Li4TaNb3O12 (R3) by DFT (r2SCAN) -> electron DOS effective mass 9.7 m_e, effective density of states in the conduction band at 300 K 7.6e+20 cm⁻³, splitting between the lowest and second-lowest conduction bands 0.00 eV, mh 4.4 m_e, hole DOS effective mass 6.0 m_e, effective density of states for holes at T = 300 K 3.7e+20 cm⁻³